Formula  System  Method  Remark  Result
a-In–Ga–Zn–O with cation ratio In:Ga:Zn = 1:4:1  O atom (neighbours Ga at 1.84 Å (which has 4 O), Ga at 1.85 Å (4 O), Ga at 1.87 Å (4 O)), defect-free, quenched sample 3, 1 eV broadening, energy scale calibrated to ZnO's measured peak  r2SCAN with a full core hole  not checked against measurements; a learned potential made the glass  maximum cross-section σ_max of the 1st of 2 O K-edge absorption peaks 1.31 Mb; O K-edge XAS intensity at the top of peak 2 of 2 (as a cross section) 1.09 Mb
In₂O₃ (amorphous)  O atom (neighbours In at 2.07 Å (which has 5 O), In at 2.12 Å (6 O), In at 2.15 Å (6 O); 2.21 Å from the defect) at an O vacancy (charge +2; the missing O was bonded to 3 In; nearest metals In at 2.0 Å, In at 2.1 Å, In at 2.2 Å, In at 3.4 Å and In at 3.6 Å), 1 eV broadening, energy scale calibrated to ZnO's measured peak  LAK with a full core hole on r2SCAN geometries  not checked against measurements; a learned potential made the glass  maximum cross-section σ_max of the 1st of 3 O K-edge absorption peaks 1.08 Mb; O K-edge XAS intensity at the top of peak 2 of 3 (as a cross section) 0.82 Mb; O K-edge absorption cross section at the 3rd of 3 peaks 0.45 Mb
amorphous In-Ga-Zn oxide (In:Ga:Zn = 2:3:1)  O atom (of a hydroxyl; neighbours Ga at 1.88 Å (which has 4 O), In at 2.22 Å (5 O); H at 0.978 Å; 0.98 Å from the defect) at interstitial H (charge +1; as a hydroxyl; nearest metals Ga at 2.3 Å, Zn at 2.5 Å, In at 2.6 Å, Ga at 3.0 Å and In at 3.2 Å), 1 eV broadening, energy scale calibrated to ZnO's measured peak  r2SCAN with a full core hole  not checked against measurements; a learned potential made the glass  maximum cross-section σ_max of the 1st of 2 O K-edge absorption peaks 1.50 Mb; O K-edge XAS intensity at the top of peak 2 of 2 (as a cross section) 0.37 Mb
a-InZnO (In:Zn = 1:2)  O atom (neighbours Zn at 1.91 Å (which has 4 O), Zn at 1.98 Å (5 O), In at 2.07 Å (6 O), Zn at 2.12 Å (5 O)), defect-free, quenched sample 2, 1 eV broadening, energy scale calibrated to ZnO's measured peak  r2SCAN with half a core hole  not checked against measurements; a learned potential made the glass  maximum cross-section σ_max of the 1st of 3 O K-edge absorption peaks 0.74 Mb; O K-edge XAS intensity at the top of peak 2 of 3 (as a cross section) 1.13 Mb; O K-edge absorption cross section at the 3rd of 3 peaks 1.01 Mb
amorphous InGaZnO₄ quenched at 270 K/ps  mean spectrum of 8 random O atoms, defect-free, quenched sample 6, 1 eV broadening, energy scale calibrated to ZnO's measured peak  LAK with a full core hole on r2SCAN geometries  not checked against measurements; a learned potential made the glass  O K-edge peak absorption cross section (single peak) 1.01 Mb
amorphous Ga-Zn oxide (Ga:Zn = 1:2)  O atom (neighbours Ga at 1.86 Å (which has 4 O), Zn at 2.01 Å (4 O), Zn at 2.01 Å (4 O), Zn at 2.18 Å (4 O); 2.73 Å from the defect) at an O vacancy (charge +2; the missing O was bonded to 4 Zn; nearest metals Zn at 2.1 Å, Zn at 2.4 Å, Zn at 2.5 Å, Zn at 2.9 Å and Ga at 3.0 Å), 1 eV broadening, energy scale calibrated to ZnO's measured peak  LAK with a full core hole on r2SCAN geometries  not checked against measurements; a learned potential made the glass; includes a lasting rearrangement of the glass  maximum cross-section σ_max of the 1st of 4 O K-edge absorption peaks 1.01 Mb; O K-edge XAS intensity at the top of peak 2 of 4 (as a cross section) 1.11 Mb; O K-edge absorption cross section at the 3rd of 4 peaks 0.42 Mb; cross section at the 4th of 4 maxima in the O K-edge XANES 0.35 Mb
a-In–Ga–Zn–O with cation ratio In:Ga:Zn = 5:1:6  O atom (neighbours Zn at 1.88 Å (which has 3 O), Zn at 1.95 Å (5 O), Zn at 2.03 Å (4 O), In at 2.18 Å (5 O)), defect-free, quenched sample 5, 1 eV broadening, energy scale calibrated to ZnO's measured peak  LAK with a full core hole on r2SCAN geometries  not checked against measurements; a learned potential made the glass  maximum cross-section σ_max of the 1st of 5 O K-edge absorption peaks 0.61 Mb; O K-edge XAS intensity at the top of peak 2 of 5 (as a cross section) 0.88 Mb; O K-edge absorption cross section at the 3rd of 5 peaks 0.84 Mb; cross section at the 4th of 5 maxima in the O K-edge XANES 0.46 Mb; cross section at the 5th of 5 maxima in the O K-edge XANES 0.41 Mb
amorphous In-Ga-Zn oxide (In:Ga:Zn = 1:1:2)  O atom (neighbours Zn at 1.98 Å (which has 4 O), Zn at 2.00 Å (4 O), In at 2.15 Å (5 O), In at 2.25 Å (6 O); 2.56 Å from the defect) at an O vacancy (charge 0; the missing O was bonded to 1 In and 2 Zn; nearest metals Zn at 1.6 Å, Zn at 1.6 Å, In at 2.1 Å, Zn at 2.8 Å and In at 3.0 Å), 1 eV broadening, energy scale calibrated to ZnO's measured peak  LAK with a full core hole on r2SCAN geometries  not checked against measurements; a learned potential made the glass  maximum cross-section σ_max of the 1st of 2 O K-edge absorption peaks 0.78 Mb; O K-edge XAS intensity at the top of peak 2 of 2 (as a cross section) 0.82 Mb
a-In–Ga–Zn–O with cation ratio In:Ga:Zn = 3:1:1  O atom (neighbours Zn at 2.02 Å (which has 5 O), In at 2.18 Å (6 O), In at 2.25 Å (6 O), In at 2.25 Å (6 O)), defect-free, quenched sample 7, 1 eV broadening, energy scale calibrated to ZnO's measured peak  r2SCAN with a full core hole  not checked against measurements; a learned potential made the glass  maximum cross-section σ_max of the 1st of 2 O K-edge absorption peaks 1.45 Mb; O K-edge XAS intensity at the top of peak 2 of 2 (as a cross section) 0.76 Mb
a-In–Ga–Zn–O with cation ratio In:Ga:Zn = 3:1:2  O atom (neighbours Zn at 1.95 Å (which has 4 O), In at 2.05 Å (5 O), In at 2.06 Å (6 O)), defect-free, quenched sample 7, 1 eV broadening, energy scale calibrated to ZnO's measured peak  LAK with a full core hole on r2SCAN geometries  not checked against measurements; a learned potential made the glass  maximum cross-section σ_max of the 1st of 2 O K-edge absorption peaks 0.90 Mb; O K-edge XAS intensity at the top of peak 2 of 2 (as a cross section) 0.88 Mb
a-InGaO (In:Ga = 2:1)  O atom (neighbours In at 2.04 Å (which has 6 O), In at 2.09 Å (6 O), In at 2.18 Å (5 O)), defect-free, quenched sample 6, rearranged to a lower form, 1 eV broadening, energy scale calibrated to ZnO's measured peak  LAK with a full core hole on r2SCAN geometries  not checked against measurements; a learned potential made the glass  maximum cross-section σ_max of the 1st of 2 O K-edge absorption peaks 1.16 Mb; O K-edge XAS intensity at the top of peak 2 of 2 (as a cross section) 0.68 Mb
a-In–Ga–Zn–O with cation ratio In:Ga:Zn = 2:1:1  O atom (neighbours Ga at 1.85 Å (which has 4 O), Zn at 1.99 Å (4 O), In at 2.07 Å (4 O); 2.1 Å from the defect) at an O vacancy (charge +2; the missing O was bonded to 2 In and 1 Zn; nearest metals In at 2.5 Å, In at 2.5 Å, Zn at 2.6 Å, Ga at 2.7 Å and Ga at 3.4 Å), 1 eV broadening, energy scale calibrated to ZnO's measured peak  r2SCAN with a full core hole  not checked against measurements; a learned potential made the glass  maximum cross-section σ_max of the 1st of 3 O K-edge absorption peaks 1.22 Mb; O K-edge XAS intensity at the top of peak 2 of 3 (as a cross section) 0.51 Mb; O K-edge absorption cross section at the 3rd of 3 peaks 0.53 Mb
amorphous In-Ga-Zn oxide (In:Ga:Zn = 2:1:3)  mean spectrum of 8 random O atoms, defect-free, quenched sample 7, 1 eV broadening, energy scale calibrated to ZnO's measured peak  LAK with a full core hole on r2SCAN geometries  not checked against measurements; a learned potential made the glass  O K-edge peak absorption cross section (single peak) 0.92 Mb
a-In–Ga–Zn–O with cation ratio In:Ga:Zn = 4:1:1  O atom (of a hydroxyl; neighbours Ga at 1.92 Å (which has 5 O), In at 2.08 Å (5 O); H at 0.980 Å; 0.98 Å from the defect) at interstitial H (charge +1; as a hydroxyl; nearest metals Zn at 2.3 Å, Ga at 2.5 Å, In at 2.6 Å, In at 3.4 Å and In at 3.4 Å), 1 eV broadening, energy scale calibrated to ZnO's measured peak  r2SCAN with half a core hole  not checked against measurements; a learned potential made the glass; includes a lasting rearrangement of the glass  maximum cross-section σ_max of the 1st of 2 O K-edge absorption peaks 0.78 Mb; O K-edge XAS intensity at the top of peak 2 of 2 (as a cross section) 1.15 Mb
a-GaZnO (Ga:Zn = 1:1)  O atom (neighbours Ga at 1.75 Å (which has 3 O), Zn at 1.89 Å (4 O), Zn at 1.91 Å (4 O); 3.47 Å from the defect) at an O vacancy (charge +2; the missing O was bonded to 2 Ga and 1 Zn; nearest metals Zn at 2.0 Å, Ga at 2.2 Å, Ga at 2.9 Å, Zn at 3.3 Å and Ga at 3.5 Å), 1 eV broadening, energy scale calibrated to ZnO's measured peak  r2SCAN with half a core hole  not checked against measurements; a learned potential made the glass  maximum cross-section σ_max of the 1st of 4 O K-edge absorption peaks 1.17 Mb; O K-edge XAS intensity at the top of peak 2 of 4 (as a cross section) 1.07 Mb; O K-edge absorption cross section at the 3rd of 4 peaks 0.57 Mb; cross section at the 4th of 4 maxima in the O K-edge XANES 0.63 Mb
amorphous Ga-Zn oxide (Ga:Zn = 2:1)  O atom (neighbours Ga at 1.81 Å (which has 4 O), Ga at 1.83 Å (4 O), Zn at 2.04 Å (5 O)), defect-free, quenched sample 7, 1 eV broadening, energy scale calibrated to ZnO's measured peak  LAK with a full core hole on r2SCAN geometries  not checked against measurements; a learned potential made the glass  maximum cross-section σ_max of the 1st of 3 O K-edge absorption peaks 0.97 Mb; O K-edge XAS intensity at the top of peak 2 of 3 (as a cross section) 0.92 Mb; O K-edge absorption cross section at the 3rd of 3 peaks 0.37 Mb
a-InZnO (In:Zn = 5:1)  mean spectrum of 8 random O atoms, defect-free, quenched sample 4, 1 eV broadening, energy scale calibrated to ZnO's measured peak  LAK with a full core hole on r2SCAN geometries  not checked against measurements; a learned potential made the glass  maximum cross-section σ_max of the 1st of 2 O K-edge absorption peaks 0.98 Mb; O K-edge XAS intensity at the top of peak 2 of 2 (as a cross section) 0.66 Mb
a-GaZnO (Ga:Zn = 1:5)  O atom (neighbours Zn at 1.93 Å (which has 4 O), Zn at 1.94 Å (4 O), Zn at 1.96 Å (4 O), Zn at 2.06 Å (5 O); 3.55 Å from the defect) at an O vacancy (charge 0; the missing O was bonded to 4 Zn; nearest metals Zn at 1.5 Å, Zn at 1.6 Å, Zn at 2.3 Å, Zn at 2.4 Å and Zn at 3.6 Å), 1 eV broadening, energy scale calibrated to ZnO's measured peak  r2SCAN with half a core hole  not checked against measurements; a learned potential made the glass  maximum cross-section σ_max of the 1st of 2 O K-edge absorption peaks 1.06 Mb; O K-edge XAS intensity at the top of peak 2 of 2 (as a cross section) 0.54 Mb
a-InGaO (In:Ga = 1:2)  O atom (neighbours Ga at 2.04 Å (which has 5 O), In at 2.14 Å (5 O), In at 2.26 Å (6 O), In at 2.26 Å (5 O); 2.24 Å from the defect) at an O vacancy (charge +2; the missing O was bonded to 3 In and 1 Ga; nearest metals In at 2.3 Å, In at 2.3 Å, Ga at 2.5 Å, In at 2.9 Å and Ga at 3.6 Å), 1 eV broadening, energy scale calibrated to ZnO's measured peak  LAK with a full core hole on r2SCAN geometries  not checked against measurements; a learned potential made the glass; includes a lasting rearrangement of the glass  maximum cross-section σ_max of the 1st of 2 O K-edge absorption peaks 1.49 Mb; O K-edge XAS intensity at the top of peak 2 of 2 (as a cross section) 0.39 Mb
amorphous In-Ga-Zn oxide (In:Ga:Zn = 1:1:4)  O atom (neighbours Ga at 1.88 Å (which has 4 O), Zn at 2.00 Å (4 O), In at 2.21 Å (6 O), Zn at 2.35 Å (4 O)), defect-free, quenched sample 6, 1 eV broadening, energy scale calibrated to ZnO's measured peak  LAK with a full core hole on r2SCAN geometries  not checked against measurements; a learned potential made the glass  maximum cross-section σ_max of the 1st of 3 O K-edge absorption peaks 1.32 Mb; O K-edge XAS intensity at the top of peak 2 of 3 (as a cross section) 0.62 Mb; O K-edge absorption cross section at the 3rd of 3 peaks 0.42 Mb
amorphous In-Ga-Zn oxide (In:Ga:Zn = 2:1:2)  O atom (of a hydroxyl; neighbours Zn at 1.99 Å (which has 4 O), Ga at 2.05 Å (6 O), Zn at 2.08 Å (5 O); H at 0.969 Å; 0.97 Å from the defect) at interstitial H (charge +1; as a hydroxyl; nearest metals Zn at 2.3 Å, Ga at 2.5 Å, Zn at 2.5 Å, In at 2.7 Å and Ga at 2.9 Å), 1 eV broadening, energy scale calibrated to ZnO's measured peak  r2SCAN with a full core hole  not checked against measurements; a learned potential made the glass  maximum cross-section σ_max of the 1st of 4 O K-edge absorption peaks 1.18 Mb; O K-edge XAS intensity at the top of peak 2 of 4 (as a cross section) 0.84 Mb; O K-edge absorption cross section at the 3rd of 4 peaks 0.57 Mb; cross section at the 4th of 4 maxima in the O K-edge XANES 0.51 Mb
amorphous In-Ga oxide (In:Ga = 1:1)  O atom (neighbours Ga at 1.81 Å (which has 4 O), In at 2.07 Å (6 O), In at 2.17 Å (5 O)), defect-free, quenched sample 5, 1 eV broadening, energy scale calibrated to ZnO's measured peak  r2SCAN with a full core hole  not checked against measurements; a learned potential made the glass  maximum cross-section σ_max of the 1st of 4 O K-edge absorption peaks 0.84 Mb; O K-edge XAS intensity at the top of peak 2 of 4 (as a cross section) 0.89 Mb; O K-edge absorption cross section at the 3rd of 4 peaks 0.65 Mb; cross section at the 4th of 4 maxima in the O K-edge XANES 0.58 Mb
Ga₂O₃ (amorphous)  O atom (of a hydroxyl; neighbours Ga at 1.90 Å (which has 5 O), Ga at 2.10 Å (6 O); H at 0.973 Å; 0.97 Å from the defect) at interstitial H (charge +1; as a hydroxyl; nearest metals Ga at 2.3 Å, Ga at 2.6 Å, Ga at 2.7 Å, Ga at 2.7 Å and Ga at 2.9 Å), 1 eV broadening, energy scale calibrated to ZnO's measured peak  r2SCAN with a full core hole  not checked against measurements; a learned potential made the glass  maximum cross-section σ_max of the 1st of 2 O K-edge absorption peaks 1.83 Mb; O K-edge XAS intensity at the top of peak 2 of 2 (as a cross section) 1.11 Mb
a-In–Ga–Zn–O with cation ratio In:Ga:Zn = 4:2:3  O atom (neighbours In at 2.06 Å (which has 5 O), In at 2.15 Å (6 O), In at 2.25 Å (5 O)), defect-free, quenched sample 6, 1 eV broadening, energy scale calibrated to ZnO's measured peak  LAK with a full core hole on r2SCAN geometries  not checked against measurements; a learned potential made the glass  maximum cross-section σ_max of the 1st of 5 O K-edge absorption peaks 1.02 Mb; O K-edge XAS intensity at the top of peak 2 of 5 (as a cross section) 0.65 Mb; O K-edge absorption cross section at the 3rd of 5 peaks 0.42 Mb; cross section at the 4th of 5 maxima in the O K-edge XANES 0.41 Mb; cross section at the 5th of 5 maxima in the O K-edge XANES 0.42 Mb
amorphous In-Ga-Zn oxide (In:Ga:Zn = 1:3:6)  O atom (neighbours Ga at 1.82 Å (which has 4 O), Zn at 1.91 Å (4 O), Zn at 1.97 Å (4 O)), defect-free, quenched sample 6, 1 eV broadening, energy scale calibrated to ZnO's measured peak  r2SCAN with a full core hole  not checked against measurements; a learned potential made the glass  maximum cross-section σ_max of the 1st of 2 O K-edge absorption peaks 1.05 Mb; O K-edge XAS intensity at the top of peak 2 of 2 (as a cross section) 0.41 Mb
a-In–Ga–Zn–O with cation ratio In:Ga:Zn = 1:2:1  O atom (neighbours Ga at 1.84 Å (which has 5 O), Ga at 1.86 Å (5 O), Zn at 2.08 Å (5 O), Zn at 2.09 Å (4 O)), defect-free, quenched sample 5, 1 eV broadening, energy scale calibrated to ZnO's measured peak  LAK with a full core hole on r2SCAN geometries  not checked against measurements; a learned potential made the glass  maximum cross-section σ_max of the 1st of 2 O K-edge absorption peaks 0.86 Mb; O K-edge XAS intensity at the top of peak 2 of 2 (as a cross section) 0.99 Mb
a-InZnO (In:Zn = 1:5)  O atom (neighbours Zn at 1.95 Å (which has 4 O), Zn at 1.96 Å (4 O), Zn at 1.96 Å (4 O), Zn at 1.99 Å (4 O)), defect-free, quenched sample 1, rearranged to a lower form, 1 eV broadening, energy scale calibrated to ZnO's measured peak  LAK with a full core hole on r2SCAN geometries  not checked against measurements; a learned potential made the glass  maximum cross-section σ_max of the 1st of 2 O K-edge absorption peaks 1.10 Mb; O K-edge XAS intensity at the top of peak 2 of 2 (as a cross section) 0.42 Mb
a-InZnO (In:Zn = 2:1)  O atom (neighbours Zn at 1.99 Å (which has 4 O), In at 2.03 Å (5 O), In at 2.09 Å (6 O), In at 2.23 Å (6 O)), defect-free, quenched sample 6, 1 eV broadening, energy scale calibrated to ZnO's measured peak  r2SCAN with half a core hole  not checked against measurements; a learned potential made the glass  maximum cross-section σ_max of the 1st of 3 O K-edge absorption peaks 0.84 Mb; O K-edge XAS intensity at the top of peak 2 of 3 (as a cross section) 1.05 Mb; O K-edge absorption cross section at the 3rd of 3 peaks 0.91 Mb
a-InGaO (In:Ga = 1:5)  O atom (of a hydroxyl; neighbours Ga at 1.91 Å (which has 4 O), Ga at 1.97 Å (5 O); H at 0.999 Å; 1.0 Å from the defect) at interstitial H (charge +1; as a hydroxyl; nearest metals Ga at 2.3 Å, Ga at 2.4 Å, Ga at 2.5 Å, In at 3.1 Å and In at 3.2 Å), 1 eV broadening, energy scale calibrated to ZnO's measured peak  r2SCAN with half a core hole  not checked against measurements; a learned potential made the glass  maximum cross-section σ_max of the 1st of 2 O K-edge absorption peaks 0.81 Mb; O K-edge XAS intensity at the top of peak 2 of 2 (as a cross section) 1.88 Mb
a-In–Ga–Zn–O with cation ratio In:Ga:Zn = 10:1:1  O atom (neighbours Ga at 1.80 Å (which has 4 O), In at 2.07 Å (6 O), In at 2.10 Å (6 O)), defect-free, quenched sample 6, 1 eV broadening, energy scale calibrated to ZnO's measured peak  LAK with a full core hole on r2SCAN geometries  not checked against measurements; a learned potential made the glass  maximum cross-section σ_max of the 1st of 4 O K-edge absorption peaks 1.27 Mb; O K-edge XAS intensity at the top of peak 2 of 4 (as a cross section) 0.85 Mb; O K-edge absorption cross section at the 3rd of 4 peaks 0.63 Mb; cross section at the 4th of 4 maxima in the O K-edge XANES 0.33 Mb
a-InZnO (In:Zn = 1:1)  O atom (neighbours Zn at 1.98 Å (which has 4 O), Zn at 2.00 Å (4 O), In at 2.10 Å (4 O), In at 2.39 Å (6 O)), defect-free, quenched sample 6, 1 eV broadening, energy scale calibrated to ZnO's measured peak  r2SCAN with half a core hole  not checked against measurements; a learned potential made the glass  maximum cross-section σ_max of the 1st of 2 O K-edge absorption peaks 1.20 Mb; O K-edge XAS intensity at the top of peak 2 of 2 (as a cross section) 0.55 Mb
a-GaZnO (Ga:Zn = 5:1)  O atom (neighbours Ga at 1.84 Å (which has 4 O), Ga at 1.84 Å (4 O), Zn at 2.06 Å (4 O); 2.35 Å from the defect) at an O vacancy (charge +2; the missing O was bonded to 3 Ga and 1 Zn; nearest metals Zn at 2.3 Å, Ga at 2.4 Å, Ga at 2.5 Å, Ga at 2.6 Å and Ga at 3.2 Å), 1 eV broadening, energy scale calibrated to ZnO's measured peak  LAK with a full core hole on r2SCAN geometries  not checked against measurements; a learned potential made the glass; includes a lasting rearrangement of the glass  maximum cross-section σ_max of the 1st of 3 O K-edge absorption peaks 1.01 Mb; O K-edge XAS intensity at the top of peak 2 of 3 (as a cross section) 1.13 Mb; O K-edge absorption cross section at the 3rd of 3 peaks 0.38 Mb